formula; case; method; remark; result
indium zinc oxide (amorphous, 2 In per 1 Zn); "In atom (bonded to 6 O; 3.42 Å from the defect) at interstitial H (charge -1; as H on metal; nearest metals Zn at 1.6 Å, Zn at 2.4 Å, In at 2.7 Å, In at 3.3 Å and In at 3.4 Å)"; LAK on r2SCAN geometries; "such values missed their lab check, which had only other elements; a learned potential made the glass; usually not the lowest form at this charge"; quadrupole coupling constant C_Q of ¹¹⁵In -190 MHz
amorphous In-Ga oxide (In:Ga = 2:1); "In atom (bonded to 6 O; 3.51 Å from the defect) at an O vacancy holding one H (charge -1; as H on metal; the missing O was bonded to 2 In and 1 Ga; nearest metals Ga at 1.9 Å, In at 2.1 Å, In at 2.3 Å, In at 3.2 Å and Ga at 3.3 Å)"; HSE06 on r2SCAN geometries; "such values missed their lab check, which had only other elements; a learned potential made the glass; metals trap two of the electrons, and in HSE06 such forms are almost never as stable as charge +1"; quadrupole coupling constant C_Q of ¹¹⁵In 272 MHz
indium gallium oxide (amorphous, 3 In per 1 Ga); "In atom (bonded to 7 O; to 6 O without the defect; 3.79 Å from the defect) at an O vacancy holding one H (charge -1; as H on metal; the missing O was bonded to 2 In and 2 Ga; nearest metals Ga at 1.8 Å, In at 2.3 Å, In at 2.6 Å, Ga at 3.4 Å and Ga at 3.5 Å)"; r²SCAN; "such values missed their lab check, which had only other elements; a learned potential made the glass; the structure isn't a minimum in HSE06; it may ionize in a larger cell; metals trap two of the electrons, and in HSE06 such forms are almost never as stable as charge +1; includes a lasting rearrangement of the glass"; "quadrupole coupling constant C_Q of ¹¹⁵In -301 MHz; asymmetry parameter η of the electric field gradient tensor 0.31"
amorphous In-Zn oxide (In:Zn = 5:1); "In atom (bonded to 6 O; 3.89 Å from the defect) at an O vacancy holding one H (charge +1; as H on metal; the missing O was bonded to 3 In; nearest metals In at 1.9 Å, In at 2.0 Å, In at 2.1 Å, In at 3.6 Å and In at 3.7 Å)"; HSE06 on r2SCAN geometries; "such values missed their lab check, which had only other elements; a learned potential made the glass"; quadrupole coupling constant C_Q of ¹¹⁵In 180 MHz
amorphous In-Ga-Zn oxide (In:Ga:Zn = 3:2:1); "In atom (neighbours O at 2.02, 2.03, 2.06 and 2.14 Å; nearest metal In at 3.22 Å; 2.37 Å from the defect) at an O vacancy (charge +2; the missing O was bonded to 4 In; nearest metals In at 2.2 Å, In at 2.4 Å, In at 2.5 Å, In at 2.5 Å and In at 3.0 Å)"; HSE06 on r2SCAN geometries; "such values missed their lab check, which had only other elements; a learned potential made the glass"; "quadrupole coupling constant C_Q of ¹¹⁵In 330 MHz; asymmetry parameter η of the electric field gradient tensor 0.87"
In₂O₃ in the amorphous phase; "In atom (bonded to 5 O; to 6 O without the defect; 2.82 Å from the defect) at an O vacancy (charge 0; the missing O was bonded to 4 In; nearest metals In at 1.9 Å, In at 2.1 Å, In at 2.3 Å, In at 2.8 Å and In at 3.9 Å)"; HSE06 on r2SCAN geometries; "such values missed their lab check, which had only other elements; a learned potential made the glass; the structure isn't a minimum in HSE06; it may ionize in a larger cell"; quadrupole coupling constant C_Q of ¹¹⁵In 311 MHz